Computed values

Calculations on a Ga atom (with a share of the trapped electrons; neighbours O at 1.87, 1.88 and 1.89 Å; nearest metal In at 2.70 Å; 1.62 Å from the defect) at an O vacancy (charge 0; the missing O was bonded to 2 In and 1 Ga; nearest metals Ga at 1.6 Å, In at 1.8 Å, In at 2.4 Å, Ga at 3.4 Å and In at 3.6 Å) in low-density non-crystalline InGaZnO₄ (mass density 4.75 g/cm³) with r2SCAN meta-GGA (remark: not checked against measurements; a learned potential made the glass; with the core hole its sign may differ) yield a Ga 1s BE shift (initial state only) vs. mean Ga BE of the defect-free film of 0.32 eV and an initial-state gallium 1s core-electron binding energy minus that of the same atom without the defect of 0.48 eV.